Ni5Al6 [Immm] by r2SCAN => average Bader volume of Ni 19.5 Å3, average Bader volume of Al 6.7 Å3
Y3Ir2Zn [P4/mmm] by r2SCAN => average Bader volume of Y 14.8 Å3, average Bader volume of Ir 27.7 Å3, average Bader volume of Zn 25.0 Å3
triclinic MnBa₂TlCl₈ [P1̄] by r2SCAN+U+rVV10 => average Bader volume of Tl 34.6 Å3, average Bader volume of Ba 26.4 Å3, average Bader volume of Mn 9.5 Å3, average Bader volume of Cl 29.6 Å3
orthorhombic CrF₃ [Pnma] by r2SCAN+U => average Bader volume of Cr 7.5 Å3, average Bader volume of F 13.4 Å3
tetragonal TaLa₄N₅ [I4] by r2SCAN => average Bader volume of La 20.4 Å3, average Bader volume of Ta 11.9 Å3, average Bader volume of N 15.0 Å3
monoclinic IOCl [P2₁/c] by r2SCAN+rVV10 => average Bader volume of I 26.9 Å3, average Bader volume of Cl 29.7 Å3, average Bader volume of O 15.4 Å3
monoclinic NiAgCl₂F₃ [C2/c] by r2SCAN+U => average Bader volume of Ag 15.1 Å3, average Bader volume of Ni 9.1 Å3, average Bader volume of Cl 25.8 Å3, average Bader volume of F 14.0 Å3
monoclinic OsAc₂NaO₆ [P2₁/c] by r2SCAN => average Bader volume of Na 7.1 Å3, average Bader volume of Ac 21.1 Å3, average Bader volume of Os 10.6 Å3, average Bader volume of O 13.5 Å3
monoclinic SnHfNa₂S₄ [P2/m] by r2SCAN => average Bader volume of Na 9.5 Å3, average Bader volume of Hf 12.8 Å3, average Bader volume of Sn 20.8 Å3, average Bader volume of S 30.7 Å3
monoclinic Zn₂Cu₆Pt [C2/m] by r2SCAN => average Bader volume of Pt 18.4 Å3, average Bader volume of Cu 11.7 Å3, average Bader volume of Zn 11.2 Å3
rhombohedral Al₃RuSc₂ [R3̄m] by r2SCAN => average Bader volume of Sc 11.9 Å3, average Bader volume of Ru 32.9 Å3, average Bader volume of Al 15.3 Å3
tetragonal Al₅Y₄Ba [P4/mmm] by r2SCAN => average Bader volume of Ba 28.8 Å3, average Bader volume of Y 17.9 Å3, average Bader volume of Al 30.7 Å3